Task: estimate the r²SCAN result for the (010) facet of Na2Mo4O13 (P-1).
Answer: surface energy 0.31 J/m²

Q: What does r²SCAN give for the (111) surface of Y2AlThN4H (I4/mcm)?
A: The surface energy is 1.60 J/m².

Q: What does r²SCAN give for the (101) surface of FeCoSi2 (P21)?
A: The surface energy is 2.19 J/m².

Q: What does r2SCAN+rVV10 give for the (110) facet of Rb6Cr2Se7 (C2)?
A: The surface energy is 0.26 J/m².

Task: estimate the r²SCAN result for the (11-20) facet of BaO (P63/mmc).
Answer: surface energy 0.44 J/m²

Q: What does r2SCAN+rVV10 give for the (011) facet of Co4GaGeAs2 (Pm)?
A: The surface energy is 1.73 J/m².

Task: estimate the r2SCAN+rVV10 result for the (100) facet of Tl3CdICl4 (C2/m).
Answer: surface energy 0.17 J/m²

Q: What does r²SCAN give for the (103) facet of PaV2Si2C (P4/mmm)?
A: The surface energy is 2.28 J/m².